DFT results

Crystal; Space group; System; Method; Change in the relaxation volume on pairing [Å³]; Largest displacement of a host atom [Å]; Bader charge of Ti [e]; Shortest Ti-Cu distance [Å]; Displacement of Ti off the lattice site [Å]; Bader charge of C [e]
cubic Cu; No. 225; Ti-C pair (Ti on Cu's site and interstitial C), separated by 1.93 Å, 4 host atoms adjacent to both, 5 Cu around C, 108-site supercell; r²SCAN; 0.1; 0.15; 1.44; 2.53; 0.13; -1.13